Calculated properties

gas-phase ion-pair formation e⁻ + SiMe3(OtBu) → SiMe3⁺ + OtBu⁻ + e⁻ by CCSD(T)//ωB97X-D3(BJ) (remark: not checked against measurements) -> thermodynamic energy threshold E_thr at 0 K 9.52 eV
α-cristobalite SiO2(101) with 4.9 single silanols per nm², O atom (in C4H13N2O3Si; bonded to 2 O) of the adsorbed product of the step O-SiH(NMe2)2* + O3 → O-Si(NMe2)2(OOOH)* (earlier: SiH(NMe2)3 binds at O-H and loses NMe2 as HNMe2), coverage 0.61 per nm² by HSE06 ΔSCF on r2SCAN+rVV10 geometries (remark: not checked against measurements; the product may have lower forms; less sure, as electrons probably drifted into a level that the hole pulls down) -> core-level O 1s binding-energy shift relative to O bonded to 2 O in gaseous O3 -6.57 eV
A-La2O3, substitutional Co impurity at the La site, charge -2, spin 1, about C1 symmetry, nucleus: La with 7 O at 2.37 to 2.71 Å and 1 Co at 3.10 Å, 3.1 Å from the atom with the most spin by DD-PBE0 on HSE06 geometries (remark: hardly checked against measurements for such a metal; the isotropic part lacks core polarization) -> A_iso(¹³⁹La) -3.52 MHz, anisotropic ¹³⁹La hyperfine coupling constant b (A∥ = a + 2b) -0.52 MHz
gas-phase dissociative ionization e⁻ + ZrPh(OMe)3 → Zr(OMe)3⁺ + Ph + 2 e⁻ by ωB97M-V//ωB97X-D3(BJ) (remark: not checked against measurements) -> thermodynamic energy threshold E_thr at 0 K 9.41 eV
a 2-atom In cluster on hydroxylated monoclinic HfO2(-111), with 2.3 terminal OH and 2.3 bridging OH per nm², lowest form found, unreacted with the surface by HSE06+D3(BJ)//r2SCAN+rVV10 (remark: the same calculation in r2SCAN+rVV10 missed its lab check) -> −E_form per atom of the adsorbed cluster, relative to isolated adatoms (positive = stable) 0.16 eV, dissociation energy for loss of one atom as an isolated adatom 0.32 eV, cluster binding energy per atom with respect to atoms in vacuum (> 0 if bound) 1.68 eV
CCHCHC on N-precovered Ir(111) (3.9 N/nm²), 1.03 nm² surface supercell by rev-vdW-DF2 (remark: this method missed its lab check on clean surfaces) -> formation energy (reference species: CH4(g), H2(g)) 4.69 eV, coverage-induced change in adsorption energy from the clean surface (positive if weaker) 0.92 eV
wz-Al0.67Sc0.33N with a cation-site Y concentration of 16.7%, (0001) film, -3% biaxial strain, Al24Sc16Y8N48 SQS cell, homogeneous polarization switching via the h-BN-like structure by DFT (LDA) -> spontaneous polarization P_s (half the switched charge along c) 109.0 μC/cm²
aqueous cleavage of the Si-O bond of Si(OH)2F-OH by two HF, explicit solvation by 3 extra waters, 1 molar etchant in preassociated form, associative channel by r2SCAN-D4/SMD//B3LYP-D4 (remark: this method missed its lab check) -> ΔG‡(25 °C, largest rise from reactants or any earlier minimum) 36.7 kJ mol⁻¹, log10 of the Eyring rate constant per bond (s⁻¹) at 25 °C and 1 M preassociated etchant 6.4
antipolar Pbca ZrO2 co-doped with 3.12% Sc on the cation sublattice and 1.56% Cl on the anion sublattice, fully relaxed Zr31ScO63Cl supercell, one special quasi-random structure by DFT (LDA) (remark: not checked against measurements) -> short lattice constant of the pseudocubic cell 4.998 Å, middle pseudocubic lattice parameter 5.039 Å, pseudocubic long-axis length 5.222 Å
magnesium at the (20-21)[1-210] symmetric tilt grain boundary in hcp ruthenium, 1 solute atom per 0.72 nm² by RPBE (remark: the same calculation in r2SCAN missed its lab check) -> lowest segregation energy, referenced to a substitutional site in bulk Ru (negative values favour segregation) -0.94 eV
bixbyite In2O3 [Ia-3], Si on In's site next to interstitial O, charge -1, C1 symmetry, local vibrational mode: the 5th highest of 6 found about its light atoms, mostly of atoms other than the defect's Si and O by DFT (r2SCAN) (remark: further local modes may be missing) -> squared amplitude of the normalized mass-weighted eigenvector on one O atom at a distance of 2.48 Å from the defect O 0.66, fraction of the mode's kinetic energy on a nearby O atom 0.15, fractional contribution of the defect's oxygen atom to the kinetic energy of the mode 0.02
a single Co adatom on Al(111) with Ti in a quarter of its top layer by r2SCAN+rVV10 (remark: not checked against measurements; the adatom is metastable, as it's lower once it enters or rearranges the surface; functionals disagree on its spin; the added element's arrangement is assumed) -> minimum activation energy for surface diffusion by hopping 0.238 eV
amorphous multicomponent oxide with In, Ga and Zn cations in a mole ratio of 1:3:6, O atom (of a hydroxyl; neighbours Ga at 1.96 Å (which has 5 O), Zn at 2.00 Å (4 O); H at 0.976 Å; 0.98 Å from the defect) at interstitial H (charge +1; as a hydroxyl; nearest metals Ga at 2.4 Å, Zn at 2.6 Å, Zn at 2.6 Å, Ga at 2.8 Å and Zn at 3.1 Å) by DFT (r2SCAN) (remark: such values missed their lab check; a learned potential made the glass) -> ¹⁷O quadrupole coupling C_Q (eQV_zz/h) -5.81 MHz, η_Q 0.54
polar o-phase (Pca21) Hf0.5Zr0.5O2 (100) film with 6 layers of metal ions and vacuum on both sides, polarization along c, Hf and Zr in alternating planes, 1×2 cell, clean surfaces, 1 Zn substituting for Hf and 1 O vacancy per 51 Å² cell, dopants in the central layers by LDA on r2SCAN+rVV10 geometries (remark: not checked against measurements; the doped film is only metastable; includes a rearrangement of a face) -> Zn substitution energy, wurtzite ZnO in, monoclinic HfO2 out 1.493 eV per Zn
solid Y(C12H19N2)3 (C12H19N2 has SMILES CC(C)N=C(C#CC1CC1)[N-]C(C)C), molecular crystal, space group P-1, 2 formula units per primitive cell, hypothetical packing copied from the Ho analogue, an ordered model of a disordered crystal by PBE0-D4//rev-vdW-DF2 (remark: the same calculation in rev-vdW-DF2 missed its lab check on differences between like compounds) -> sublimation energy excluding zero-point and thermal contributions 165.7 kJ mol⁻¹, estimated sublimation enthalpy ΔH_sub at 298 K (static ΔE_sub − 2RT) 160.8 kJ mol⁻¹, D4 London dispersion contribution to the sublimation energy (no vibrations) 204.6 kJ mol⁻¹
amorphous oxide of Ga and Zn in the atomic ratio 2:1, Ga atom (bonded to 5 O; to 4 O without the defect; 2.53 Å from the defect) at an O vacancy with one H 4.1 Å away (charge -1; as H on metal; the missing O was bonded to 2 Ga and 1 Zn; the metals nearest to the vacant site are Zn at 1.3 Å, Ga at 1.4 Å, Ga at 2.5 Å, Ga at 3.3 Å and Ga at 3.7 Å) by HSE06 on r2SCAN geometries (remark: such values missed their lab check; a learned potential made the glass; metals trap two of the electrons; includes a lasting rearrangement of the glass) -> NQCC C_Q for Ga-71 7.1 MHz
calcium and tantalum co-doped HfO2, monoclinic P21/c polymorph, 3.12% and 6.25% of cation sites respectively, fully relaxed Hf29Ta2CaO64 supercell, one special quasi-random structure by DFT (r2SCAN) (remark: not checked against measurements) -> energy relative to the polar orthorhombic Pca2_1 phase -58.2 meV per formula unit
elementary step SiH4(ad) → SiH3(ad) + H(ad) on acac-modified Mo(110) (ligand density 2.3 nm⁻²), 1.75 nm² cell, acac: acetylacetonate by rev-vdW-DF2 (remark: this method missed its lab check on clean surfaces' barriers; the layer has a lower arrangement that the search missed; no saddle, as the path falls straight to the products) -> highest energy on the proposed pathway, referenced to products adsorbed on separate slabs 0.37 eV, peak energy of the proposed reaction pathway with respect to the gaseous reactant -2.21 eV
rock salt ZnO with Se on 2.08% of the anion sites, no external stress, supercell composition Zn48O47Se by r2SCAN+rVV10 -> V per cation 19.62 Å3
amorphous multicomponent oxide with In, Ga and Zn cations in a mole ratio of 2:1:3, O atom (bonded to 2 Ga and 1 Zn; to 1 Ga and 2 Zn without the defect; 3.24 Å from the defect) at interstitial H (charge -1; as a hydroxyl; nearest metals Ga at 2.3 Å, Zn at 2.6 Å, Ga at 2.6 Å, In at 2.8 Å and In at 2.8 Å) by LAK on r2SCAN geometries (remark: such values missed their lab check; a learned potential made the glass; metals trap two of the electrons, and in HSE06 such forms are almost never as stable as charge +1; includes a lasting rearrangement of the glass) -> ¹⁷O quadrupole coupling C_Q (eQV_zz/h) 5.50 MHz
bare CoSi2(111), ending in a Si-Co-Si trilayer, ordered monolayer of the phosphonic acid C6H7O3P (R-PO(OH)2 → RPO3H* + ½ H2, R = phenyl), surface density 3.28 molecules per nm², 2 in each cell by optB88-vdW on rev-vdW-DF2 geometries (remark: this kind of calculation missed its lab check; such changes were mostly too negative; noisy by about 0.05 eV; a proton has passed between the heads, so the equation gives their average form) -> ΔWF upon coating -1.55 eV
reaction Al(CH3CH(CH2)CH3)I* → Al(CH3CH(CH2)CH3)* + I* on Al/Cu-terminated θ-CuAl2(101) by optB88-vdW//rev-vdW-DF2 (remark: this method puts whole depositions too far uphill) -> ΔE_rxn (species adsorbed separately) 0.01 eV
hexagonal GeO2, H interstitial, total magnetization (μB): 0 for q = +1, 1 for q = 0 by hybrid DFT (HSE06) (remark: one charge is never the lowest (negative U); the carrier changes its orbital on the way; such barriers missed their lab check, and real ones can be far lower) -> classical h⁺ capture barrier (CCD curve crossing, q_initial = 0) 1.61 eV
bare W(110), ordered monolayer of the phosphonic acid C11H23O3P (R-PO(OH)2 → RPO3H* + ½ H2, R = undec-10-enyl), 4.72 molecules per nm², 1 per cell by rev-vdW-DF2 -> tail gauche bond count 0 per cell, mean count of surface attachment bonds 3 per molecule, mean bond length between adsorbate O and surface W 2.27 Å